crystal; system; method; remark; theoretical mean energy of the majority-spin N p level in the gap (above the valence band edge) [eV]; theoretical bottom of the majority-spin N p level in the gap (above the valence band edge) [eV]; theoretical top of the majority-spin N p level in the gap (above the valence band edge) [eV]; filling of the majority-spin N p level in the gap [%]; share on N of the majority-spin N p level in the gap [%]
3.0×10²¹ cm⁻³ N-doped SiC (polytype 4H, P63mc, Si-site dopant fraction 6.25%); periodically repeated neutral dopants, k site coordinated by 4 C, r2SCAN lattice constants of the pristine host, site symmetry m, no SOC; HSE06 on r2SCAN geometries; "not checked against measurements; another form is close in energy, and other methods may prefer it; the valence band edge is ill-defined"; 0.73; 0.59; 1.00; 100; 30